Simulation summary

[HSE06] Mg2Cd3Se3Te2 (space group R3m), (11-20) surface, 6.6 Å film: calculated smallest direct gap = 2.539 eV
[HISS+SOC] monoclinic barium molybdate (BaMoO4) (space group P21/m): calculated smallest direct gap = 6.592 eV [measured: BaMoO4 (scheelite, I41/a): optical gap 4.3 eV (powder, solid-state synthesis at 900 C, crystallite size 154 nm, UV-Vis absorption)]